Calculated properties

DFT (PBEsol) run on α-cristobalite SiO₂(101) surface with 4.9 single silanol groups per nm², band of the antisymmetric Si-O stretch of O bonded to two Si (one mode per cell) at the reacting site after the step O-H* + SiMe2(NMe2)2 → O-SiMe2(NMe2)* + HNMe2, simulation cell of 1.6 nm² (remark: not checked against measurements; the product may have lower forms; rough, from few k-points) finished: infrared intensity (per cell, summed over both in-plane directions) = 130 km/mol